Computed values

Compound & Space group & System & observed & Functional & Result \\
\hline
RbLiCrO4 & P63 & F substituting for O (5-fold site), 1 in 24 & - & r2SCAN meta-GGA & lattice parameter a 5.381 Å; lattice parameter c 9.170 Å; mean nearest-neighbor distance dNN of the dopant site 1.822 Å; lattice volume change on a per-atom basis 0.419 % \\
La9InAl2 & P4/mmm & Y substituting for La (site 3 of 4), 1 in 18 & - & r2SCAN meta-GGA & lattice parameter a 4.984 Å; lattice parameter c 15.15 Å; average distance from the dopant site to its 12 nearest neighbors 3.499 Å; lattice volume change on a per-atom basis -0.534 % \\
Mg5La6Ag & Cmmm, no. 65 & - & - & r2SCAN meta-GGA & lattice parameter a 5.589 Å; unit-cell edge length b 16.78 Å; lattice parameter c 7.879 Å \\
BiPO4 & Cmcm, no. 63 & - & - & HSE06 hybrid DFT & lattice parameter a 6.999 Å; unit-cell edge length b 6.448 Å; lattice parameter c 7.246 Å \\
Ir5Sn7 & I4mm & Sb substituting for Sn (site 2 of 3), 1 in 21 & - & r2SCAN meta-GGA & lattice parameter a 8.584 Å; lattice parameter c 6.503 Å; average distance from the dopant site to its 10 nearest neighbors 2.996 Å; lattice volume change on a per-atom basis 0.176 % \\
Sr5Ge3 & I4/mcm, no. 140 & Si replacing Ge (8-fold site), 1/12 substitution & - & r2SCAN meta-GGA & lattice parameter a 8.151 Å; lattice parameter c 15.81 Å; average distance from the dopant site to its 8 nearest neighbors 3.462 Å; lattice volume change on a per-atom basis -0.116 % \\
Pd4Zn2SnGe & P4/mmm, no. 123 & Li replacing Zn (8-fold site), 1/8 substitution & - & r2SCAN meta-GGA & lattice parameter a 4.353 Å; lattice parameter c 6.392 Å; average distance from the dopant site to its 8 nearest neighbors 2.677 Å; lattice volume change on a per-atom basis -0.856 % \\
Cs2AgRhF6 & Fm-3m & - & - & HSE06 hybrid DFT & lattice parameter a 8.954 Å; D_calc 5.465 g/cm3; average nearest-neighbor distance ⟨dNN⟩ 2.277 Å; shortest interatomic distance d_min 1.990 Å \\
SiSb4Te7 & P-3m1, no. 164 & Cl replacing Te (site 4 of 4), 1/28 substitution & - & r²SCAN+rVV10 & lattice parameter a 4.262 Å; lattice parameter c 23.89 Å; average distance from the dopant site to its 6 nearest neighbors 3.090 Å; lattice volume change on a per-atom basis -0.188 % \\
Sc5In3N8 & Pmmm & - & - & r2SCAN meta-GGA & lattice parameter a 3.225 Å; unit-cell edge length b 6.430 Å; lattice parameter c 9.163 Å \\
Sr2Cu3InSn4 & C222, no. 21 & - & - & r2SCAN meta-GGA & lattice parameter a 6.353 Å; unit-cell edge length b 6.357 Å; lattice parameter c 11.64 Å \\
Ta5CN4 & P-6m2, no. 187 & B replacing N (site 2 of 2), 1/16 substitution & - & r2SCAN meta-GGA & lattice parameter a 2.969 Å; lattice parameter c 14.38 Å; average distance from the dopant site to its 6 nearest neighbors 2.238 Å; lattice volume change on a per-atom basis 0.787 % \\
2H-TaS2 & P63/mmc & Ge substituting for S, 1 in 16 & - & rVV10 & lattice parameter a 3.343 Å; lattice parameter c 11.99 Å; average distance from the dopant site to its 3 nearest neighbors 2.799 Å; lattice volume change on a per-atom basis -2.321 % \\
Au6Cu5 & Immm, no. 71 & Zn replacing Au (next to 5 Au and 6 Cu), 1/18 substitution & - & r2SCAN meta-GGA & lattice parameter a 4.012 Å; unit-cell edge length b 6.983 Å; lattice parameter c 11.94 Å; average distance from the dopant site to its 11 nearest neighbors 2.736 Å; lattice volume change on a per-atom basis -0.735 % \\
Cd2ZnSe3 & P3m1, no. 156 & In replacing Cd (site 2 of 2), 1/8 substitution & - & r2SCAN meta-GGA & lattice parameter a 4.226 Å; lattice parameter c 10.52 Å; average distance from the dopant site to its 4 nearest neighbors 2.659 Å; lattice volume change on a per-atom basis 1.432 % \\
Sr2TeI2 & P-3m1 & Se substituting for Te, 1 in 7 & - & r²SCAN+D3(BJ) & lattice parameter a 4.713 Å; lattice parameter c 10.83 Å; average distance from the dopant site to its 6 nearest neighbors 3.217 Å; lattice volume change on a per-atom basis -1.195 % \\
MgGa2SiN4 & I-42m, no. 121 & Cd replacing Ga, 1/10 substitution & - & r2SCAN meta-GGA & lattice parameter a 4.579 Å; lattice parameter c 8.516 Å; average distance from the dopant site to its 4 nearest neighbors 2.176 Å; lattice volume change on a per-atom basis 1.941 % \\
PbBiO2F & P21/m, no. 11 & - & - & HSE06 hybrid DFT & lattice parameter a 6.638 Å; unit-cell edge length b 3.853 Å; lattice parameter c 7.793 Å; D_calc 8.419 g/cm3; average nearest-neighbor distance ⟨dNN⟩ 2.352 Å; ∠(a, c) of the conventional cell 112.4 deg \\
Ca3Gd4O9 & R3, no. 146 & In replacing Ca (site 3 of 3), 1/6 substitution & - & DFT (PBEsol) & lattice parameter a 5.803 Å; lattice parameter c 25.36 Å; average distance from the dopant site to its 3 nearest neighbors 2.204 Å; lattice volume change on a per-atom basis 0.438 % \\
VIrAl2 & Fm-3m & - & - & r2SCAN meta-GGA & lattice parameter a 6.071 Å \\
PtPd9Au2 & P4/mmm, no. 123 & - & - & r2SCAN meta-GGA & lattice parameter a 3.950 Å; lattice parameter c 11.80 Å \\
LaZrNi8B2 & P6/mmm, no. 191 & - & - & r2SCAN meta-GGA & lattice parameter a 4.925 Å; lattice parameter c 6.954 Å \\
Cd3Zn3S4Se2 & P-4m2, no. 115 & - & - & r2SCAN meta-GGA & lattice parameter a 4.020 Å; lattice parameter c 17.36 Å \\
YNi2Zn & Pmma & - & - & r2SCAN meta-GGA & lattice parameter a 4.917 Å; unit-cell edge length b 3.930 Å; lattice parameter c 6.582 Å; D_calc 7.094 g/cm3; average nearest-neighbor distance ⟨dNN⟩ 2.507 Å; shortest interatomic distance d_min 2.439 Å \\
TiSn4Se10 & C2/m, no. 12 & - & - & HSE06+D3 & lattice parameter a 23.20 Å; unit-cell edge length b 3.761 Å; lattice parameter c 9.160 Å; D_calc 5.608 g/cm3; average nearest-neighbor distance ⟨dNN⟩ 2.651 Å; ∠(a, c) of the conventional cell 103.5 deg \\
Rb6K6Pd6SiC11 & P31m, no. 157 & - & - & HSE06 hybrid DFT & lattice parameter a 9.257 Å; lattice parameter c 10.84 Å \\
Ta2NbN3 & P63/mmc & Pb substituting for Ta, 1 in 16 & - & r2SCAN meta-GGA & lattice parameter a 2.931 Å; lattice parameter c 17.73 Å; average distance from the dopant site to its 6 nearest neighbors 2.477 Å; lattice volume change on a per-atom basis 1.994 % \\
AgInBi & F-43m & - & - & r2SCAN meta-GGA & lattice parameter a 6.858 Å; D_calc 8.887 g/cm3; average nearest-neighbor distance ⟨dNN⟩ 2.970 Å; shortest interatomic distance d_min 2.970 Å \\
δ-MoN & P63mc & - & a = 5.725, c = 5.608 Å (hexagonal, superstructure cell with doubled axes) & r2SCAN meta-GGA & lattice parameter a 5.738 Å; lattice parameter c 5.637 Å \\
La2Zr2O7 & Fd-3m & Sc substituting for La, 1 in 8 & - & HSE06 hybrid DFT & lattice parameter a 10.74 Å; lattice volume change on a per-atom basis -1.111 % \\
AgBS2 & R3c, no. 161 & As replacing S (4-fold site), 1/12 substitution & - & r2SCAN meta-GGA & lattice parameter a 15.65 Å; lattice parameter c 7.168 Å; mean nearest-neighbor distance dNN of the dopant site 2.000 Å; lattice volume change on a per-atom basis -0.289 % \\
Hf3Ti2Se8Te2 & - & free-standing 2D crystal & - & r2SCAN meta-GGA & lattice parameter a 3.733 Å; unit-cell edge length b 16.29 Å; distance between the outermost atomic planes 3.430 Å \\